B3AlP3As (Pmm2)
functional: DFT (PBEsol)
atomic volume: 14 Å³ per atom

Rb2KAs (P63/mmc), +0.5% biaxial strain in the (0001) plane
functional: r2SCAN meta-GGA
theoretical E_g^dir: 0.428 eV